At the transition-state theory on ωB97M-V//r²SCAN+rVV10 level, the reaction N-H* + HfCl4 → N-HfCl3* + HCl at a full inhibitor layer of pinacolborane (bound by HBpin + H* → BC6H12O2* + H2; 1.7 per nm²) on amorphous Si3N4 with 4.3 NH2 and 4.3 NH per nm² (1.16 nm² cell, gas at 10 Pa) (remark: not checked against measurements; an unconfirmed saddle; its edge-sharing tetrahedra may be unusually reactive; one patch of a glass that a learned potential made; the slab has a lower form; with estimated vibrations) shows an Arrhenius activation energy for reaction from the adsorbed state (250 °C) of 1.48 eV, a log10[k(250 °C)/s⁻¹] for the adsorbed precursor state reacting of -1.2, a log10 of the back-reaction rate constant in s⁻¹ at 250 °C of 9.3 and a log10 of the reaction probability at 250 °C of -0.7.